Task: estimate the transition-state theory on rev-vdW-DF2//r²SCAN+rVV10 result for the reaction Mo(C6H6)* + H2 → MoH(C6H6)* + H* (with that H on an atom that held the fragment, with further changes of bonds) on amorphous Si3N4 with 4.3 NH2 and 4.3 NH per nm², carrying the product of Mo(C6H6)2 → Mo(C6H6)* + C6H6 (1.16 nm² cell, gas at 10 Pa) (remark: not checked against measurements; a lower path may exist; includes a rearrangement of the surface; its edge-sharing tetrahedra may be unusually reactive; one patch of a glass that a learned potential made; the adsorbed molecule has a nearly broken bond; the precursor's own reaction is doubtful; the slab has a lower form).
Answer: Arrhenius activation energy Ea with the adsorbed state as initial state, T = 250 °C 1.23 eV, log10[k(250 °C)/s⁻¹] for the adsorbed precursor state reacting 1.1 and log10(r_fwd / s⁻¹) per site at 250 °C, reverse reaction neglected -9.0

Task: estimate the transition-state theory on rev-vdW-DF2//r²SCAN+rVV10 result for the reaction Hf(MeCp)2Me(OMe) → Hf(MeCp)2(OMe)* + Me* (Hf(MeCp)2Me(OMe) = methoxo(methyl)bis(methylcyclopentadienyl)hafnium) at a full inhibitor layer of trimethoxy(propyl)silane (bound by Si(nPr)(OMe)3 → SiC5H13O2* + CH2O* + ½ H2; 2.0 per nm²), less one molecule per cell, on clean (110) facet of W (surface cell area 1.48 nm², p = 10 Pa) (remark: not checked against measurements; from a constrained structure, not a true saddle; the reference layer relaxed to a lower form; with estimated vibrations).
Answer: Arrhenius activation energy Ea with the adsorbed state as initial state, T = 250 °C 0.61 eV, log10[k(250 °C)/s⁻¹] for the adsorbed precursor state reacting 7.2 and log10(r_fwd / s⁻¹) per site at 250 °C, reverse reaction neglected 4.1

Task: estimate the transition-state theory on optB88-vdW//r²SCAN+rVV10 result for the reaction N-H* + SiMe3(NMe2) → N-SiMe3* + HNMe2 (SiMe3(NMe2) = (dimethylamino)trimethylsilane) on aminated (001) facet of monoclinic HfO2 with bridge sites occupied by NH2 at 3.8 groups/nm² and OH at 3.8 groups/nm² (surface cell area 1.06 nm², p = 10 Pa) (remark: r2SCAN+rVV10 missed its lab check on sticking probabilities; a lower path may exist; the slab has a lower form).
Answer: Arrhenius activation energy Ea with the adsorbed state as initial state, T = 250 °C 1.52 eV, log10[k(250 °C)/s⁻¹] for the adsorbed precursor state reacting -3.8, log10 of the reverse rate constant in s⁻¹ at 250 °C -4.1 and log10 of the reaction probability at 250 °C -14.4

Q: What does transition-state theory on r²SCAN+rVV10 give for the reaction Ru(dmbd)(CO)3 → Ru(dmbd)(CO)2* + CO* (Ru(dmbd)(CO)3 = tricarbonyl(2,3-dimethylbutadiene)ruthenium) at a full inhibitor layer of butanethiol (bound by BuSH → C4H9S* + ½ H2; 5.7 per nm²) on bare Ru(0001) (1.57 nm² cell, gas at 10 Pa) (remark: not checked against measurements; from a constrained structure, not a true saddle; other bonds change too; the inhibitors move aside, over an unknown barrier; the top may be a constrained point on the way into the layer; with estimated vibrations)?
A: The Arrhenius activation energy Ea with the adsorbed state as initial state, T = 250 °C is 3.63 eV, the base-10 logarithm of the Arrhenius A factor for reaction from the adsorbed precursor state in s⁻¹ at 250 °C is 11.7, the log10[k(250 °C)/s⁻¹] for the adsorbed precursor state reacting is -23.3 and the log10 of the reaction probability at 250 °C is -37.9.

Task: estimate the transition-state theory on r²SCAN+rVV10 result for the reaction HfCl4 → HfCl3* + Cl* at a full inhibitor layer of acetylacetone (enol) (bound by Hacac → C5H7O2* + ½ H2; 2.7 per nm²) on bare Cu(111) (1.48 nm² cell, gas at 10 Pa) (remark: not checked against measurements; the inhibitors move aside, over an unknown barrier; with estimated vibrations).
Answer: Arrhenius activation energy Ea with the adsorbed state as initial state, T = 250 °C 0.21 eV, base-10 logarithm of the Arrhenius A factor for reaction from the adsorbed precursor state in s⁻¹ at 250 °C 13.1, log10[k(250 °C)/s⁻¹] for the adsorbed precursor state reacting 11.1, log10 of the reverse rate constant in s⁻¹ at 250 °C 4.7 and log10 of the reaction probability at 250 °C 0.0

Q: What does transition-state theory on rev-vdW-DF2//r²SCAN+rVV10 give for the reaction Si-H* + MoO2Cl2 → Si-(MoO2Cl2·H)* on H/Si(110) (1 H on each first-layer Si) (surface cell area 1.25 nm², p = 10 Pa) (remark: this method missed its lab check on sticking probabilities; with estimated vibrations)?
A: The Arrhenius activation energy Ea with the adsorbed state as initial state, T = 250 °C is 0.79 eV, the log10[k(250 °C)/s⁻¹] for the adsorbed precursor state reacting is 4.2, the log10 of the reverse rate constant in s⁻¹ at 250 °C is 3.7 and the log10(r_fwd / s⁻¹) per site at 250 °C, reverse reaction neglected is -5.8.

Task: estimate the transition-state theory on optB88-vdW//r²SCAN+rVV10 result for the reaction O-H* + MoO2Cl2 → O-MoO2Cl* + HCl at a full inhibitor layer of isopropanol (bound by iPrOH + OH* → C3H7O* + H2O; 3.6 per nm²) on non-crystalline Al2O3 with 7.2 surface OH groups per square nanometer (surface cell area 1.11 nm², p = 10 Pa) (remark: not checked against measurements; one patch of a glass that a learned potential made; the slab has a lower form; with estimated vibrations).
Answer: Arrhenius activation energy Ea with the adsorbed state as initial state, T = 400 °C 0.58 eV, log10[k(400 °C)/s⁻¹] for the adsorbed precursor state reacting 8.9, log10 of the reverse rate constant in s⁻¹ at 400 °C 11.8 and log10 of the reaction probability at 400 °C -5.4

Task: estimate the transition-state theory on ωB97M-V//r²SCAN+rVV10 result for the reaction O-H* + Hf(OiPr)4 → O-Hf(OiPr)3* + iPrOH (Hf(OiPr)4 = tetraisopropoxohafnium) at a full inhibitor layer of acetic acid (bound by AcOH + OH* → C2H3O2* + H2O; 3.4 per nm²) on non-crystalline SiO2 with 4.1 surface OH groups per square nanometer (surface cell area 1.45 nm², p = 10 Pa) (remark: not checked against measurements; from a constrained structure, not a true saddle; one patch of a glass that a learned potential made; the slab has a lower form; the true top may be higher; with estimated vibrations).
Answer: Arrhenius activation energy Ea with the adsorbed state as initial state, T = 250 °C 0.94 eV, log10[k(250 °C)/s⁻¹] for the adsorbed precursor state reacting 5.0, log10 of the reverse rate constant in s⁻¹ at 250 °C 8.2 and log10 of the reaction probability at 250 °C -1.0

Task: estimate the transition-state theory on rev-vdW-DF2//r²SCAN+rVV10 result for the reaction InMe3 → InMe2* + Me* (InMe3 = trimethylindium) at a full inhibitor layer of butanethiol (bound by BuSH → C4H9S* + ½ H2; 5.9 per nm²) on clean (110) facet of Mo (surface cell area 1.54 nm², p = 10 Pa) (remark: not checked against measurements; a higher saddle may lie on the way; from a constrained structure, not a true saddle; the inhibitors move aside, over an unknown barrier; with estimated vibrations).
Answer: Arrhenius activation energy Ea with the adsorbed state as initial state, T = 250 °C 2.11 eV, log10[k(250 °C)/s⁻¹] for the adsorbed precursor state reacting -9.6, log10 of the reverse rate constant in s⁻¹ at 250 °C 9.2 and log10(r_fwd / s⁻¹) per site at 250 °C, reverse reaction neglected -19.1

Q: What does transition-state theory on rev-vdW-DF2//r²SCAN+rVV10 give for the reaction Mo(cht)(CO)3 → Mo(cht)(CO)2* + CO* (Mo(cht)(CO)3 = tricarbonyl(cycloheptatriene)molybdenum) on bare TiN(100) surface (surface cell area 1.16 nm², p = 10 Pa) (remark: this method missed its lab check on sticking probabilities; the adsorbed molecule has a nearly broken bond)?
A: The Arrhenius activation energy Ea with the adsorbed state as initial state, T = 250 °C is 1.26 eV, the log10[k(250 °C)/s⁻¹] for the adsorbed precursor state reacting is 0.2 and the log10(r_fwd / s⁻¹) per site at 250 °C, reverse reaction neglected is 0.2.

Q: What does transition-state theory on optB88-vdW//r²SCAN+rVV10 give for the reaction Si-H* + BuSH → Si-SBu* + H2 (BuSH = butanethiol) on Si0.5Ge0.5(100)-(2×1) slab with one H adsorbed on each atom of the surface dimers (surface cell area 1.22 nm², p = 10 Pa) (remark: r2SCAN+rVV10 missed its lab check on sticking probabilities; one random arrangement of the alloy)?
A: The Arrhenius activation energy Ea with the adsorbed state as initial state, T = 250 °C is 1.44 eV, the log10[k(250 °C)/s⁻¹] for the adsorbed precursor state reacting is -1.9, the log10 of the reverse rate constant in s⁻¹ at 250 °C is -9.2 and the log10 of the reaction probability at 250 °C is -14.7.

Task: estimate the transition-state theory on rev-vdW-DF2//r²SCAN+rVV10 result for the reaction MoO2Cl2 → MoOCl2* + O* at a full inhibitor layer of butanethiol (bound by BuSH → C4H9S* + ½ H2; 6.1 per nm²) on clean (0001) facet of Co (surface cell area 1.47 nm², p = 10 Pa) (remark: not checked against measurements; from a constrained structure, not a true saddle; the inhibitors move aside, over an unknown barrier; the top may be a constrained point on the way into the layer; with estimated vibrations).
Answer: Arrhenius activation energy Ea with the adsorbed state as initial state, T = 400 °C 2.81 eV, log10[k(400 °C)/s⁻¹] for the adsorbed precursor state reacting -8.2, log10 of the reverse rate constant in s⁻¹ at 400 °C 3.7 and log10(r_fwd / s⁻¹) per site at 400 °C, reverse reaction neglected -18.2